crystal, case, theory, remark, result
"OH-containing amorphous SiO2 (OH/Si molar ratio 1/6, cell composition Si36O75H6)", "one CO2 molecule, deepest energy well in a single cell, centered 2.77 Å from the closest atom of the undisturbed matrix, with a closest contact of 2.69 Å between O and H", r²SCAN+rVV10, not checked against measurements; the glass is a bond-switching model, E(host + dissolved gas) − E(host) − E(free gas) -0.48 eV; solution-energy zero-point correction ΔE_ZPE 0.03 eV
Si28B24N54C8H10 model of amorphous SiBCN with 8 at.% hydrogen, "one H2O molecule, deepest energy well in a single cell, centered 1.93 Å from the closest atom of the undisturbed matrix, with a closest contact of 1.58 Å between H and N", rev-vdW-DF2 on r²SCAN+rVV10 geometries, "not checked against measurements; the glass is a bond-switching model; for the intact gas, which may also react with the glass", E(host + dissolved gas) − E(host) − E(free gas) -1.11 eV